Calculated properties

With r2SCAN, we obtain for phosphorus incorporated on the arsenic sublattice in silver tetrathioarsenate (space group I-42m, #121) (1 out of 5) a theoretical widest band gap in the vicinity of the Fermi level of 0.846 eV and a theoretical gap between the highest occupied and lowest unoccupied levels of 0.846 eV.
With r2SCAN+D4, we obtain for Li4H4Zn4C4SeO15 (space group Cm) a theoretical widest band gap in the vicinity of the Fermi level of 3.562 eV and a theoretical gap between the highest occupied and lowest unoccupied levels of 3.562 eV.
With HSE12, we obtain for AgAlO2 (space group P63/mmc) a theoretical widest band gap in the vicinity of the Fermi level of 3.393 eV and a theoretical gap between the highest occupied and lowest unoccupied levels of 3.393 eV. Measurements on AgAlO2 (orthorhombic β, Pna21) find a band gap of 2.95 eV.
With ωB97X, we obtain for mercury(II) sulfide (space group Pmn21, #31) a theoretical widest band gap in the vicinity of the Fermi level of 5.600 eV and a theoretical gap between the highest occupied and lowest unoccupied levels of 5.600 eV. In the lab, HgS (cinnabar (alpha), P3121) shows a band gap of 2.1 eV (direct).
Calculations on MgZn7O8 (space group Cm) with HLE16 yield a theoretical widest band gap in the vicinity of the Fermi level of 3.256 eV and a theoretical gap between the highest occupied and lowest unoccupied levels of 3.256 eV.
With r2SCAN+rVV10, we obtain for a neutral Li-on-Mn antisite in LiMnO2 (space group Fddd) (32-atom cell) (remark: doubtful) a theoretical widest band gap in the vicinity of the Fermi level of 0.323 eV.
Calculations on a neutral vacancy on the scandium sublattice (site 1 of 3) in AlN6Sc5 (space group Pmmm, #47) (simulation box of 48 atoms) with r2SCAN+D3(BJ) (remark: doubtful: the moment doesn't fit the electron count, so bands are partly filled on this k-mesh) yield a theoretical widest band gap in the vicinity of the Fermi level of 0.855 eV and a theoretical gap between the highest occupied and lowest unoccupied levels of 0.000 eV.
With WC, we obtain for sulfur incorporated on the oxygen sublattice (site 1 of 4) in Mg7O8Zn (space group Pmmm, #47) (1 out of 16) a theoretical widest band gap in the vicinity of the Fermi level of 3.216 eV and a theoretical gap between the highest occupied and lowest unoccupied levels of 3.216 eV.
With evGW@r2SCAN, we obtain for AgBiSe3Sr (space group P21/m, #11) a theoretical widest band gap in the vicinity of the Fermi level of 1.716 eV and a theoretical gap between the highest occupied and lowest unoccupied levels of 1.716 eV.
Calculations on BaMnO4Sr (space group I4mm, #107) with DD-RSH-CAM yield a theoretical widest band gap in the vicinity of the Fermi level of 2.880 eV, a theoretical gap between the highest occupied and lowest unoccupied levels of 2.880 eV and a max. atomic spin moment ms of 3.024 μB.
Calculations on lanthanum incorporated on the magnesium sublattice in CdMg2O5Zn2 (space group I-4m2, #119) (1 out of 10) with BEEF-vdW yield a theoretical widest band gap in the vicinity of the Fermi level of 1.357 eV and a theoretical gap between the highest occupied and lowest unoccupied levels of 0.000 eV.
With HSE06, we obtain for a neutral Al vacancy in YSc2AlO6 (space group R3) (40-atom cell) a theoretical widest band gap in the vicinity of the Fermi level of 3.965 eV, a theoretical gap between the highest occupied and lowest unoccupied levels of 1.544 eV, a net spin magnetic moment per cell of 3 μB and a max. atomic spin moment ms of 0.772 μB.
Calculations on a neutral native sulfur interstitial in Au4S3Tl2 (space group Pmmn, #59) (simulation box of 36 atoms) with SCAN0 yield a theoretical widest band gap in the vicinity of the Fermi level of 2.581 eV and a theoretical gap between the highest occupied and lowest unoccupied levels of 2.581 eV. Measurements on undoped Au4S3Tl2 (phase not stated) find a band gap of 1.63 eV (direct).
With r2SCAN50, we obtain for sulfur incorporated on the oxygen sublattice (site 2 of 2) in Cl3H4KMnO2 (space group P-1, #2) (1 out of 8) a theoretical widest band gap in the vicinity of the Fermi level of 8.120 eV, a theoretical gap between the highest occupied and lowest unoccupied levels of 8.120 eV, a net spin magnetic moment per cell of 20 μB and a max. atomic spin moment ms of 4.524 μB.
With DD-r2SCANH, we obtain for a neutral Ti-on-Li antisite in Li2BaTiO4 (space group I-42m) (32-atom cell) (remark: doubtful: the run may have ended in a false, metastable or unconverged electronic or spin state) a theoretical widest band gap in the vicinity of the Fermi level of 4.050 eV, a theoretical gap between the highest occupied and lowest unoccupied levels of 0.000 eV and a max. atomic spin moment ms of 0.296 μB.
With HSE06, we obtain for Li substituting for Ti in half-Heusler TiPtGe (space group F-43m) (1 in 8) a theoretical widest band gap in the vicinity of the Fermi level of 1.147 eV and a theoretical gap between the highest occupied and lowest unoccupied levels of 0.000 eV.
With mTASK, we obtain for Ge substituting for Al in H6AlO4I (space group C2/c) (1 in 4) (remark: doubtful) a theoretical widest band gap in the vicinity of the Fermi level of 3.125 eV.
Calculations on As7Ga2In5 (space group Cm, #8) with HSE06 yield a theoretical widest band gap in the vicinity of the Fermi level of 0.350 eV and a theoretical gap between the highest occupied and lowest unoccupied levels of 0.350 eV.
With HSE06, we obtain for Cl4CuLi3 (space group R3m, #160) a theoretical widest band gap in the vicinity of the Fermi level of 3.681 eV and a theoretical gap between the highest occupied and lowest unoccupied levels of 3.681 eV.
With HSE06, we obtain for C2SiTi (space group P-4m2, #115) a theoretical widest band gap in the vicinity of the Fermi level of 1.623 eV and a theoretical gap between the highest occupied and lowest unoccupied levels of 1.623 eV.
With HSE06, we obtain for K2Na2O4Th (space group C2/m, #12) a theoretical widest band gap in the vicinity of the Fermi level of 3.322 eV and a theoretical gap between the highest occupied and lowest unoccupied levels of 3.322 eV.
Calculations on As3SbSn2Zn2 (space group C2, #5) with HSE06 yield a theoretical widest band gap in the vicinity of the Fermi level of 0.490 eV and a theoretical gap between the highest occupied and lowest unoccupied levels of 0.490 eV.
Calculations on palladium incorporated on the nickel sublattice in monoclinic nickel tungsten oxide (25% Pd doping) with r2SCAN (remark: not the ground state) yield a theoretical widest band gap in the vicinity of the Fermi level of 0.993 eV and a theoretical gap between the highest occupied and lowest unoccupied levels of 0.993 eV. Experiment gives undoped NiWO4 (wolframite, P2/c) a band gap of 2.97 eV.
With HSE06, we obtain for Cd3Se3TeZn (space group Pmm2, #25) a theoretical widest band gap in the vicinity of the Fermi level of 1.346 eV and a theoretical gap between the highest occupied and lowest unoccupied levels of 1.346 eV.